First-principles data

trigonal Ga2BAs3 in P3m1, #156 (+2% biaxial strain parallel to (0001)) was studied in MACE-MPA-0 (machine-learned potential), where its lowest zone-center optical phonon frequency (negative if imaginary) equals 58.79 cm-1.

monoclinic Ge3Si5 in Cm, #8 (uniaxial strain ε = +0.75% along [100]) was studied in Tersoff (force field) (remark: without LO-TO splitting), where its maximum zone-center phonon frequency (no LO-TO splitting) equals 510 cm-1.

Within DFT (r2SCAN), rhombohedral Li4Au2InSn in R3m, #160 is found to have a theoretical band gap E_g of 0.0 eV.

cubic PbHfO3 was studied in CHGNet 0.3.0 (machine-learned potential), where its shear modulus (VRH average) equals 59.95 GPa, its polycrystalline Young's modulus (Hill) equals 160.9 GPa, its elastic stiffness c11 equals 289.9 GPa, its elastic stiffness c12 equals 109.5 GPa, its elastic stiffness c44 equals 45.35 GPa and its VRH Poisson's ratio equals 0.342.

A two-dimensional structure of ZrSn3S8 was studied in DFT (PBEsol), where its electron effective mass equals 0.36 m_0.

orthorhombic Ta2Nb3C5 in Immm, #71 (uniaxially strained by +1.5% along [100], zero transverse strain) was studied in revPBE, where its average DOS within approximately ±0.2 eV of the Fermi level equals 0.362 states/eV per atom, its strain energy per atom equals 4.684 meV/atom and its stress along the uniaxial loading direction (positive for tension) equals 8.267 GPa.

Within PET-MAD-S 1.6 (machine-learned potential), monoclinic ScInN2 in C2/m, #12 (+0.8% biaxial strain parallel to (001)) is found to have a volume of 12 Å³ per atom.

tetragonal YNi2Ge2 in I4/mmm, #139 was studied in DFT (PBEsol), where its volume equals 16 Å³ per atom.